Simulation summary

crystal	symmetry	case	theory	remark	result
TaTe5	Cmcm	-	HSE06+D3(BJ)	-	density of states within about 0.4 eV of the Fermi energy 0.391 states/eV per atom
ordered In0.5Al0.5P0.875As0.125	Pm	neutral vacant indium site (Va_In) (site 3 of 4), 32-atom cell, μi = μi(pure element)	PBEsol+D3(BJ)	doubtful: it includes the strain energy of another functional's geometry	formation enthalpy 3.85 eV
La5Co2Te	Fmmm	-	mBEEF	-	density of states within about 0.4 eV of the Fermi energy 0.938 states/eV per atom
SrY2F8	P4/mmm	neutral F interstitial, 33-atom cell, from the pure elements	SevenNet-0 (machine-learned potential)	-	formation enthalpy -0.58 eV
La2Zn2Al3	Cmcm	-	r²SCAN	-	formation energy -0.44 eV/atom
BeHgGeSe4	I-4	neutral vacant mercury site (Va_Hg), 35-atom cell, μi = μi(pure element)	vdW-DF2	doubtful: it includes the strain energy of another functional's geometry	formation enthalpy 0.89 eV
(10-10)-oriented Os2B3 surface	P63/mmc	7.6-Å-thick slab	r²SCAN+SOC	doubtful: it includes the strain energy of another functional's geometry	surface energy per unit area 2.69 J m⁻²
ordered Cd0.2Hg0.8S0.2Se0.8	Imm2	neutral vacant selenium site (Va_Se) (site 2 of 4), 30-atom cell, μi = μi(pure element)	PBEsol	-	formation enthalpy 1.94 eV